First-principles data

HSE06 gives rhombohedral Al6PAs5 [R3] (on the lattice of Ga6PAs5) a calculated lowest direct band-gap energy E_dir of 2.676 eV and a median energy of optical excitations of 5.444 eV.
HSE06@PBE gives hexagonal Zn4InAlO7 [P6_3/mmc] (-0.8% uniaxial strain along [1-100]) a calculated lowest direct band-gap energy E_dir of 3.078 eV.